DFT results

According to LDA, the neutral H interstitial (H_i) in diamond-cubic Ge (supercell of 32 atoms) (remark: doubtful) has a density of states within about 0.4 eV of the Fermi level of 0.121 states/eV per atom.

At the rVV10 level, CrPAs (No. 12) shows a density of states within about 0.4 eV of the Fermi level of 0.366 states/eV per atom.

According to revPBE, a neutral Nb antisite on the W site (Nb_W) in WNbSe2Te2 (No. 156) (supercell of 24 atoms) (remark: doubtful) has a density of states within about 0.4 eV of the Fermi level of 0.588 states/eV per atom.

At the r2SCAN+rVV10 level, ZrW2TaSe6S2 (No. 6) shows a density of states within about 0.4 eV of the Fermi level of 0.445 states/eV per atom.